First-principles data

gas-phase ion-pair formation e⁻ + GeMe(NH2)3 → Ge(NH2)3⁺ + CH3⁻ + e⁻ by r2SCAN-D4//ωB97X-D3(BJ) (remark: not checked against measurements) => thermodynamic energy threshold E_thr at 0 K 9.32 eV
the gas-phase dissociative electron attachment e⁻ + SiEt2 → SiEt + C2H5⁻ by PBE0-D3(BJ)//ωB97X-D3(BJ) (remark: not checked against measurements) => thermodynamic energy threshold E_thr at 0 K 3.24 eV